1. C6H8NO3P (P21): r2SCAN+rVV10 shifted to the HSE06 gap refractive index at 589 nm (nearly perpendicular to the bc plane) 1.60, refractive index at 589 nm (along b) 1.77, refractive index at 589 nm (at 4° from c) 1.86
2. Nd2NCl2F (Ibam): DFT-r2SCAN distance to the next valence band 0.30 eV